DFT results

RbPb2I5 (space group I4/mcm) by PBE+D3(BJ) => bulk modulus 17 GPa
trigonal Cd4Hg2SSe5 (space group P3m1) by DFT (PBE) => bulk modulus 45 GPa